Computed values

body-centered cubic molybdenum by revPBE -> density of electronic states g(E) within roughly 0.2 eV on either side of the Fermi level 0.623 states/eV per atom, mean Fermi speed 7.863 10⁵ m/s
ordered Sb<sub>2</sub>S<sub>1.5</sub>Te<sub>1.5</sub>, point defect V<sub>Te</sub><sup>×</sup> (site 2 of 3) in a sheet, cell size N<sub>atoms</sub> = 20 by r²SCAN (remark: doubtful) -> electron affinity χ 4.43 eV
In<sub>2</sub>Ni<sub>3</sub>Sb<sub>2</sub> (space group C2/m, No. 12), (001) face, d<sub>slab</sub> = 15.4 Å by WC (remark: doubtful: it includes the strain energy of another functional's geometry) -> specific surface energy 1.18 J m-2
In2SiS (space group R3m), (11-20) surface, 8.5 Å film by r²SCAN+rVV10 -> electron affinity χ 4.42 eV
ordered In<sub>0.5</sub>Ga<sub>0.5</sub>P (space group P3m1, No. 156), (11-20) face, d<sub>slab</sub> = 6.0 Å by GGA-PBEsol -> mean nearest-neighbor separation 2.380 Å, z<sub>max</sub> − z<sub>min</sub> of the slab's atomic positions 4.548 Å, shortest nearest-neighbor distance 2.303 Å
AgPt3Au2 (space group C2), (100) surface, 9.3 Å film by r²SCAN+rVV10 -> density of electronic states g(E) within roughly 0.2 eV on either side of the Fermi level 0.737 states/eV per atom
Sn2SiGe3N8 (space group Pm) by PET-MAD-S 1.6 (machine-learned potential) -> incompressibility 129 GPa
LaNaOSe (space group R3m, No. 160), point defect Cl<sub>Se</sub>, 1 in every 13 substituted by GGA-PBE -> a 4.000 Å, unit cell dimension c 19.83 Å, average nearest-neighbor distance at the 6-coordinate dopant site 2.951 Å, ΔV<sub>atom</sub>/V<sub>atom</sub> 1.208 %
W<sub>3</sub>NbSe<sub>4</sub>Te<sub>4</sub> (space group Pm, No. 6) by optB88-vdW (remark: doubtful) -> density of electronic states g(E) within roughly 0.4 eV on either side of the Fermi level 0.307 states/eV per atom
tetragonal tungsten trioxide (space group P4/ncc, No. 130), (100) face, d<sub>slab</sub> = 13.4 Å by GGA-PBE -> computed bandgap 1.05 eV [observed: bulk WO3 (P21/c): band gap = 2.7 eV]
ordered Mg<sub>0.2</sub>Zn<sub>0.8</sub>Te (space group R3m, No. 160), (11-20) face, d<sub>slab</sub> = 8.8 Å by RPBE -> ionization potential 5.29 eV
GeHfO<sub>4</sub> (space group Cmmm, No. 65), (100) face, d<sub>slab</sub> = 9.8 Å by WC (remark: doubtful: it includes the strain energy of another functional's geometry) -> specific surface energy 1.10 J m-2